* Ni<sub>5</sub>SnSe<sub>2</sub> (I4/mmm): r2SCAN+rVV10 average volume per atom 15 A^3/atom
* Mg<sub>4</sub>Zn<sub>3</sub>HgF<sub>8</sub> (R-3m): r²SCAN average volume per atom 16 A^3/atom
* Sr<sub>2</sub>Cu<sub>2</sub>OSeF<sub>2</sub> (P4mm): PBEsol average volume per atom 15 A^3/atom
* PbZnO<sub>2</sub> (P4mm): LDA average volume per atom 17 A^3/atom
* Hg<sub>5</sub>Se<sub>3</sub>Te<sub>2</sub> (Imm2): Stillinger-Weber (force field) average volume per atom 30 A^3/atom
* Al<sub>3</sub>GaNPAs<sub>2</sub> (Cm): r2SCAN0 average volume per atom 18 A^3/atom
* NbK2RbO4 (I-42m, tetragonal): SevenNet-l3i5 (machine-learned potential) average volume per atom 23 A^3/atom
* Rb2CaZn2Se4 (C2/m): r²SCAN average volume per atom 28 A^3/atom